DFT results

r²SCAN gives yttrium scandium aluminum nitride (YScAl2N4) [C2/m] ((010)-plane biaxial strain: -1.2%) an energy relative to the unstrained cell of 3.852 meV/atom and a mean in-plane stress, positive in tension of -4.906 GPa. PET-MAD-S 1.6 (machine-learned potential) predicts that Al4CO4 [Cmc21] (+1% uniaxial strain along [010]) has an energy relative to the unstrained cell of 0.478 meV/atom and a uniaxial stress, positive in tension of 1.256 GPa. r²SCAN gives trigonal AgC2N3 [P3121] (+3% uniaxial strain along [1-100], other dimensions held) an energy relative to the unstrained cell of 0.683 meV/atom and a uniaxial stress, positive in tension of 0.469 GPa. r²SCAN gives ordered In0.5Al0.5P0.5As0.5 [R3m] ((0001)-plane biaxial strain: -0.5%) an energy relative to the unstrained cell of 0.617 meV/atom and a mean in-plane stress, positive in tension of -0.803 GPa.